Q: What does ωB97X-D3(BJ) give for gaseous MgI(NH2)⁺ (doublet, cation of: amidoiodomagnesium)?
A: The R_Mg–I is 2.446 Å, the R_Mg–N is 2.101 Å and the I–Mg–N valence angle is 180 °.